With PBEsol, we obtain for orthorhombic (oIII, Pca2_1) Hf₀.₅Zr₀.₅O₂ with 1.56% of its oxygen sites left vacant without charge compensation ((001)-oriented film, ε = -2% (biaxial), one Hf₁₆Zr₁₆O₆₃ special quasirandom structure, monodomain, x1 along the long cell axis, x3 along P referenced to fluorite) (remark: not checked against measurements) a C44 of 89 GPa, a C55 of 99 GPa and a C66 of 145 GPa.

Calculations on polar orthorhombic (Pca21) HfO2 with N on 3.12% of the anion sites and compensating vacancies on 1.56% of the O sites ((111) film at -2% biaxial strain, Hf32O61N2 cell, single domain, axis 1 the long one and 3 along the polarization as counted from fluorite) with PBEsol (remark: not checked against measurements) yield a C44 of 88 GPa, a C55 of 94 GPa and a C66 of 129 GPa.

With HSE06, we obtain for Pca2₁ HfO₂ with Gd on 3.12% and Ta on 3.12% of the cation sites (mechanically free, single Hf₃₀GdTaO₆₄ SQS, monodomain, long axis as 1, polarization as 3, sign of P taken from the fluorite reference) (remark: not checked against measurements) a C44 of 98 GPa, a C55 of 89 GPa and a C66 of 133 GPa.

With HSE06, we obtain for 6.25 cat% Sr-doped polar orthorhombic ZrO₂ (Pca21) with charge-compensating vacancies on 3.12% of the oxygen sites and dopants sequentially filling neighboring cation layers perpendicular to the c axis (unstressed Zr₃₀Sr₂O₆₂ supercell, single-domain, long axis labelled 1, positive 3 along the polarization relative to the fluorite parent phase) (remark: not checked against measurements) a C44 of 74 GPa, a C55 of 62 GPa and a C66 of 92 GPa.

Calculations on polar orthorhombic (Pca21) ZrO₂ with Gd on 12.5% of the cation sites and compensating vacancies on 3.12% of the O sites (mechanically free, single Zr₂₈Gd₄O₆₂ SQS, monodomain, long axis as 1, polarization as 3, sign of P taken from the fluorite reference) with HSE06 (remark: not checked against measurements; a more distorted form of the stress-free polar phase is lower) yield a C44 of 71 GPa, a C55 of 61 GPa and a C66 of 95 GPa.

With PBEsol, we obtain for polar orthorhombic (Pca21) HfO2 with Sc on 3.12% of the cation sites and Ta on 3.12% of the cation sites (stress-free, one quasi-random Hf30ScTaO64 cell, single domain, axis 1 the long one and 3 along the polarization as counted from fluorite) (remark: not checked against measurements) a C44 of 90 GPa, a C55 of 92 GPa and a C66 of 133 GPa.

With HSE06, we obtain for polar orthorhombic (Pca21) Hf0.5Zr0.5O2 with La on 6.25% of the cation sites, Ti on 3.12% of the cation sites and compensating vacancies on 1.56% of the O sites (stress-free, one quasi-random Zr15Hf14La2TiO63 cell, single domain, axis 1 the long one and 3 along the polarization as counted from fluorite) (remark: not checked against measurements) a C44 of 83 GPa, a C55 of 61 GPa and a C66 of 102 GPa.

With LDA, we obtain for polar orthorhombic (Pca21) HfO₂ with Ca on 6.25% of the cation sites and compensating vacancies on 3.12% of the O sites ((001)-oriented film, ε = +2% (biaxial), one Hf₃₀Ca₂O₆₂ special quasirandom structure, monodomain, x1 along the long cell axis, x3 along P referenced to fluorite) (remark: not checked against measurements) a C44 of 83 GPa, a C55 of 72 GPa and a C66 of 101 GPa.

With r²SCAN+rVV10, we obtain for polar orthorhombic (Pca21) ZrO₂ with Er on 6.25% of the cation sites and compensating vacancies on 1.56% of the O sites (mechanically free, single Zr₃₀Er₂O₆₃ SQS, monodomain, long axis as 1, polarization as 3, sign of P taken from the fluorite reference) (remark: not checked against measurements) a C44 of 82 GPa, a C55 of 77 GPa and a C66 of 112 GPa.

With HSE06, we obtain for Pca2_1 ZrO₂:(Al,Ga) with 3.12% Al and 3.12% Ga on the cation sublattice and 1.56% charge-compensating V_O on the O sublattice (mechanically free, single Zr₃₀AlGaO₆₃ SQS, monodomain, long axis as 1, polarization as 3, sign of P taken from the fluorite reference) (remark: not checked against measurements) a C44 of 70 GPa, a C55 of 51 GPa and a C66 of 88 GPa.

Calculations on polar orthorhombic (Pca21) Hf0.5Zr0.5O2 with uncompensated vacancies on 3.12% of the O sites ((001) film at +2% biaxial strain, one quasi-random Hf16Zr16O62 cell, single domain, axis 1 the long one and 3 along the polarization as counted from fluorite) with r²SCAN+rVV10 (remark: not checked against measurements) yield a C44 of 87 GPa, a C55 of 80 GPa and a C66 of 113 GPa.

With PBEsol, we obtain for polar orthorhombic (Pca21) ZrO2 with Al on 6.25% of the cation sites and compensating vacancies on 1.56% of the O sites ((001) film at -1% biaxial strain, one quasi-random Zr30Al2O63 cell, single domain, axis 1 the long one and 3 along the polarization as counted from fluorite) (remark: not checked against measurements) a C44 of 63 GPa, a C55 of 57 GPa and a C66 of 100 GPa.

With PBEsol, we obtain for polar orthorhombic (Pca21) ZrO2 with Sc on 6.25% of the cation sites and compensating vacancies on 1.56% of the O sites ((001) film at -1% biaxial strain, one quasi-random Zr30Sc2O63 cell, single domain, axis 1 the long one and 3 along the polarization as counted from fluorite) (remark: not checked against measurements) a C44 of 77 GPa, a C55 of 82 GPa and a C66 of 118 GPa.

Calculations on polar orthorhombic (Pca21) Hf₀.₅Zr₀.₅O₂ with Y on 12.5% of the cation sites and compensating vacancies on 3.12% of the O sites ((001)-oriented film, ε = 0% (biaxial), one Hf₁₄Zr₁₄Y₄O₆₂ special quasirandom structure, monodomain, x1 along the long cell axis, x3 along P referenced to fluorite) with r2SCAN (remark: not checked against measurements) yield a C44 of 75 GPa, a C55 of 60 GPa and a C66 of 98 GPa.

With HSE06, we obtain for polar orthorhombic (Pca21) HfO2 with La on 12.5% of the cation sites, Ti on 6.25% of the cation sites and compensating vacancies on 3.12% of the O sites (stress-free, one quasi-random Hf26La4Ti2O62 cell, single domain, axis 1 the long one and 3 along the polarization as counted from fluorite) (remark: not checked against measurements; the polar phase is strongly distorted) a C44 of 74 GPa, a C55 of 24 GPa and a C66 of 77 GPa.

Calculations on ZrO₂ (polar orthorhombic, No. 29) doped with Nb on 3.12% of cation sites and N on 1.56% of anion sites (mechanically free, single Zr₃₁NbO₆₃N SQS, monodomain, long axis as 1, polarization as 3, sign of P taken from the fluorite reference) with r2SCAN (remark: not checked against measurements) yield a C44 of 86 GPa, a C55 of 83 GPa and a C66 of 119 GPa.

Calculations on polar orthorhombic (Pca21) Hf₀.₅Zr₀.₅O₂ with Er on 6.25% of the cation sites and compensating vacancies on 1.56% of the O sites ((001)-oriented film, ε = -2% (biaxial), one Hf₁₅Zr₁₅Er₂O₆₃ special quasirandom structure, monodomain, x1 along the long cell axis, x3 along P referenced to fluorite) with LDA (remark: not checked against measurements) yield a C44 of 87 GPa, a C55 of 92 GPa and a C66 of 135 GPa.

Calculations on polar orthorhombic (Pca21) Hf0.5Zr0.5O2 with Sr on 3.12% of the cation sites and compensating vacancies on 1.56% of the O sites ((111) film at 0% biaxial strain, one quasi-random Zr16Hf15SrO63 cell, single domain, axis 1 the long one and 3 along the polarization as counted from fluorite) with r²SCAN+rVV10 (remark: not checked against measurements) yield a C44 of 89 GPa, a C55 of 86 GPa and a C66 of 120 GPa.

Calculations on polar orthorhombic (Pca21) ZrO₂ with Ba on 3.12% of the cation sites and compensating vacancies on 1.56% of the O sites (mechanically free, single Zr₃₁BaO₆₃ SQS, monodomain, long axis as 1, polarization as 3, sign of P taken from the fluorite reference) with PBEsol (remark: not checked against measurements) yield a C44 of 79 GPa, a C55 of 78 GPa and a C66 of 107 GPa.

Calculations on ZrO₂:Ti (Pca2₁, Ti on 6.25% of cation sites) ((111)-oriented film, ε = +3% (biaxial), one Zr₃₀Ti₂O₆₄ special quasirandom structure, monodomain, x1 along the long cell axis, x3 along P referenced to fluorite) with LDA (remark: not checked against measurements) yield a C44 of 67 GPa, a C55 of -3 GPa and a C66 of 75 GPa.

With r2SCAN, we obtain for HfO₂:Te (Pca2₁, Te on 6.25% of cation sites) (mechanically free, single Hf₃₀Te₂O₆₄ SQS, monodomain, long axis as 1, polarization as 3, sign of P taken from the fluorite reference) (remark: not checked against measurements) a C44 of 95 GPa, a C55 of 91 GPa and a C66 of 127 GPa.

Calculations on polar orthorhombic (Pca21) Hf₀.₇₅Zr₀.₂₅O₂ with Sc on 6.25% of the cation sites and compensating vacancies on 1.56% of the O sites (mechanically free, single Hf₂₃Zr₇Sc₂O₆₃ SQS, monodomain, long axis as 1, polarization as 3, sign of P taken from the fluorite reference) with PBEsol (remark: not checked against measurements) yield a C44 of 82 GPa, a C55 of 83 GPa and a C66 of 119 GPa.

Calculations on ZrO₂:Ge (Pca2₁, Ge on 6.25% of cation sites) ((111)-oriented film, ε = +1% (biaxial), one Zr₃₀Ge₂O₆₄ special quasirandom structure, monodomain, x1 along the long cell axis, x3 along P referenced to fluorite) with r2SCAN (remark: not checked against measurements) yield a C44 of 75 GPa, a C55 of 39 GPa and a C66 of 82 GPa.

Calculations on polar orthorhombic (Pca21) ZrO2 with In on 3.12% of the cation sites and Ta on 3.12% of the cation sites (stress-free, one quasi-random Zr30InTaO64 cell, single domain, axis 1 the long one and 3 along the polarization as counted from fluorite) with HSE06 (remark: not checked against measurements) yield a C44 of 89 GPa, a C55 of 80 GPa and a C66 of 120 GPa.